Calculated properties

Task: estimate the LDA result for HfZrNbN3 (space group Imm2).
Answer: density of states within about 0.2 eV of the Fermi energy 0.314 states/eV per atom

Task: estimate the LDA result for the Ga_Si defect (3-fold site) in Si2CGe (space group P3m1) (on 1 of 18 sublattice sites) (remark: doubtful: it includes the strain energy of another functional's geometry).
Answer: energy of substitution -1.07 eV

Q: What does GGA-PBE give for the (1 0 0) face of PtCdPb (space group P4/nmm) (11.8 Å thick film)?
A: The average nearest-neighbour interatomic distance is 2.771 Å, the geometric slab thickness excluding atomic radii is 10.08 Å and the minimum nearest-neighbour distance is 2.696 Å.

Q: What does PBE+D3(BJ) give for TaSnS4 (space group P2/m)?
A: The atomic volume is 21.3 Å3/atom.